DFT results

OH-terminated amorphous Al$_{2}$O$_{3}$ (7.2 OH nm⁻²), tricarbonyl(trimethylenemethane)ruthenium adsorbed on a full inhibitor layer of aniline (bound by aniline + OH* → C6H6N* + H2O; 4.5 per nm²), simulation cell cross-section 1.11 nm² / r²SCAN+rVV10 (remark: one patch of a glass that a learned potential made; the slab has a lower form) / d(C_mol···H_inh), shortest: 2.68 Å / Δz of the precursor's Ru from the undisturbed layer's top heavy atom, positive above it: 3.1 Å / net molecular charge in the adsorbed state (Bader partitioning): -0.02 e
clean ruthenium (0001) surface, tetrakis(dimethylamido)hafnium adsorbed on a full inhibitor layer of butanethiol (bound by BuSH → C4H9S* + ½ H2; 5.7 per nm²), less one molecule per cell,, simulation cell cross-section 1.57 nm² / r²SCAN+rVV10 / d(C_mol···H_inh), shortest: 2.53 Å / Δz of the precursor's Hf from the undisturbed layer's top heavy atom, positive above it: 2.7 Å / net molecular charge in the adsorbed state (Bader partitioning): 0.02 e
OH-terminated amorphous HfO$_{2}$ (6.7 OH nm⁻²), methoxo(methyl)bis(methylcyclopentadienyl)hafnium adsorbed on a full inhibitor layer of aniline (bound by aniline + OH* → C6H6N* + H2O; 4.2 per nm²), less one molecule per cell,, simulation cell cross-section 1.19 nm² / r²SCAN+rVV10 (remark: one patch of a glass that a learned potential made) / d(C_mol···H_inh), shortest: 2.48 Å / Δz of the precursor's Hf from the undisturbed layer's top heavy atom, positive above it: 0.6 Å / net molecular charge in the adsorbed state (Bader partitioning): -0.02 e
bare W(110), Mo(CO)6 adsorbed on a full inhibitor layer of ethanol (bound by EtOH → C2H5O* + ½ H2; 6.7 per nm²), 1.48 nm² cell / r²SCAN+rVV10 (remark: it binds more strongly between the inhibitors) / d(C_mol···H_inh), shortest: 2.62 Å / Δz of the precursor's Mo from the undisturbed layer's top heavy atom, positive above it: 3.5 Å / net molecular charge in the adsorbed state (Bader partitioning): -0.07 e
clean TiN(100), bis(tert-butylimido)bis(dimethylamido)molybdenum adsorbed on a full inhibitor layer of butanal (bound by butanal → C4H7O* + ½ H2; 5.6 per nm²), simulation cell cross-section 1.78 nm² / r²SCAN+rVV10 (remark: its electronic state is in doubt) / d(C_mol···H_inh), shortest: 2.62 Å / Δz of the precursor's Mo from the undisturbed layer's top heavy atom, positive above it: 2.6 Å / net molecular charge in the adsorbed state (Bader partitioning): 0.01 e
clean molybdenum (110) surface, Mo(C6H6)2 adsorbed on a full inhibitor layer of (dimethylamino)trimethylsilane (bound by SiMe3(NMe2) → SiC5H14N* + ½ H2; 2.0 per nm²), simulation cell cross-section 1.54 nm² / r²SCAN+rVV10 / d(C_mol···H_inh), shortest: 2.62 Å / Δz of the precursor's Mo from the undisturbed layer's top heavy atom, positive above it: 2.4 Å / net molecular charge in the adsorbed state (Bader partitioning): 0.01 e
clean copper (111) surface, tricarbonyl(trimethylenemethane)ruthenium adsorbed on a full inhibitor layer of aniline (bound by aniline → C6H6N* + ½ H2; 5.4 per nm²), less one molecule per cell,, simulation cell cross-section 1.48 nm² / r²SCAN+rVV10 / d(C_mol···H_inh), shortest: 2.69 Å / Δz of the precursor's Ru from the undisturbed layer's top heavy atom, positive above it: 3.5 Å / net molecular charge in the adsorbed state (Bader partitioning): -0.02 e
OH-terminated amorphous SiO$_{2}$ (4.1 OH nm⁻²), Mo(C6H6)2 adsorbed on a full inhibitor layer of (dimethylamino)trimethylsilane (bound by SiMe3(NMe2) + H* → SiC3H9* + C2H7N; 2.8 per nm²), less one molecule per cell,, simulation cell cross-section 1.45 nm² / r²SCAN+rVV10 (remark: one patch of a glass that a learned potential made; the slab has a lower form) / d(C_mol···H_inh), shortest: 2.67 Å / Δz of the precursor's Mo from the undisturbed layer's top heavy atom, positive above it: 1.2 Å / net molecular charge in the adsorbed state (Bader partitioning): 0.01 e
amorphous Si$_{3}$N$_{4}$, surface groups: 4.3 NH$_{2}$/nm² + 4.3 NH/nm², tricarbonyl(1,3-cyclohexadiene)ruthenium adsorbed on a full inhibitor layer of acetylacetone (enol) (bound by Hacac + NH2* → C5H7O2* + NH3; 3.4 per nm²), less one molecule per cell,, simulation cell cross-section 1.16 nm² / r²SCAN+rVV10 (remark: one patch of a glass that a learned potential made; the slab has a lower form) / d(C_mol···H_inh), shortest: 2.48 Å / Δz of the precursor's Ru from the undisturbed layer's top heavy atom, positive above it: 1.5 Å / net molecular charge in the adsorbed state (Bader partitioning): -0.01 e
hydroxylated m-ZrO$_{2}$(-111) with 4.5 bridging OH/nm², bis(ethylcyclopentadienyl)ruthenium adsorbed on a full inhibitor layer of butanal (bound by butanal + H* → C4H9O*; 3.0 per nm²), simulation cell cross-section 1.33 nm² / r²SCAN+rVV10 / d(C_mol···H_inh), shortest: 2.13 Å / Δz of the precursor's Ru from the undisturbed layer's top heavy atom, positive above it: 0.3 Å / net molecular charge in the adsorbed state (Bader partitioning): 0.05 e
clean TiSi$_{2}$(001) with the C54 structure, tricarbonyl(trimethylenemethane)ruthenium adsorbed on a full inhibitor layer of pyridine (bound by pyridine → C5H4N* + H*; 3.8 per nm²), simulation cell cross-section 1.57 nm² / r²SCAN+rVV10 (remark: the slab has a lower form) / d(C_mol···H_inh), shortest: 2.61 Å / Δz of the precursor's Ru from the undisturbed layer's top heavy atom, positive above it: 1.9 Å / net molecular charge in the adsorbed state (Bader partitioning): -0.03 e
Cu$_{2}$O(100) with bridging OH at an areal density of 5.6/nm², standing in for copper's native oxide, tricarbonyl(trimethylenemethane)ruthenium adsorbed on a full inhibitor layer of acetic acid (bound by AcOH + OH* → C2H3O2* + H2O; 5.6 per nm²), simulation cell cross-section 1.43 nm² / r²SCAN+rVV10 / d(C_mol···H_inh), shortest: 2.69 Å / Δz of the precursor's Ru from the undisturbed layer's top heavy atom, positive above it: 3.0 Å / net molecular charge in the adsorbed state (Bader partitioning): 0.00 e